Calculated properties

With HSEsol, we obtain for EuHgPb (P6₃mc, no. 186) a calculated band-gap energy of 0.00 eV. With r²SCAN, we obtain for the (001) surface of MgScGa (Pnma, no. 62) (t_film = 12.5 Å) an electron work function of 3.98 eV. Calculations on In8Se7S (R3m) with rev-vdW-DF2 yield a mixing energy relative to InS and InSe in the R3̄m structure of 1.547 meV atom⁻¹. Calculations on the (001) surface of IrPt8 (I4/mmm) (5.8 Å film) with GGA-PBEsol yield an electron work function of 5.80 eV. With GGA-PBEsol, we obtain for CrRu₃ (P6̄m2, no. 187) a mean atomic volume of 12.9 Å3/atom. With PBEsol+SOC, we obtain for the (101) surface of U₂O₂Te (I4/mmm, no. 139) (t_film = 11.1 Å) a total magnetic moment per atom of 1.04 μ_B/atom. Calculations on the (010) surface of Al2O3 (P21/c) (12.0 Å film) with WC yield a calculated direct band gap of 3.309 eV. Experimentally, bulk Al2O3 (α, R-3c) has a band gap of 8.7 eV (single crystal). With LDA, we obtain for Au₂Ag₈Zn (C2/m, no. 12) a DOS within ~0.4 eV of EF of 0.262 states/eV per atom. Calculations on a Pd atom occupying a Cd lattice site in chalcopyrite cadmium silicon arsenide (site fraction 1/10) with DD-PBE0 yield a calculated largest Eg near the Fermi energy of 0.670 eV and a calculated gap between the highest occupied and lowest unoccupied levels of 0.670 eV. Experiment gives undoped CdSiAs2 (chalcopyrite, I-42d) a band gap of 1.55 eV. Calculations on neutral Cu in an interstitial position in KNaTiF₆ (P312, no. 149) (27-atom supercell, referenced to the pure elements) with LDA (remark: doubtful: it includes the strain energy of another functional's geometry) yield a ΔEf of 3.00 eV. With r²SCAN+SOC, we obtain for a neutral Ca monovacancy (next to 4 Ca and 12 Pt) in Ca₃LaPt₈ (P3m1, no. 156) (36-atom supercell, referenced to the pure elements) (remark: doubtful: it includes the strain energy of another functional's geometry) a ΔEf of 2.43 eV. With HSE, we obtain for a Zn atom occupying an Au lattice site in Sc₃CoAu₂ (P4/mmm, no. 123) (5.56% Zn doping) a DOS within ~0.4 eV of EF of 0.417 states/eV per atom, a spin polarization P close to the Fermi level of 15.05 % and a maximum local spin moment of 1.619 μB. With LDA, we obtain for Cd substituting for Ag in Ba4Ag2Ga (R-3m) (1 in 8) (remark: doubtful: it includes the strain energy of another functional's geometry) a ΔE_sub of -0.16 eV. With GGA-PBEsol, we obtain for a neutral H interstitial in La2TiIr3Si4 (P-4m2) (30-atom cell, from the pure elements) a ΔEf of -0.10 eV. With optB88-vdW, we obtain for the (010) surface of LaY5Bi6 (C2/m) (13.4 Å film) a calculated band-gap energy of 0.00 eV. With rMS-RPBEl, we obtain for the (100) surface of AgHg₂AlSe₄ (I4̄2m, no. 121) (t_film = 6.0 Å) an E_vac − E_CBM of 3.83 eV.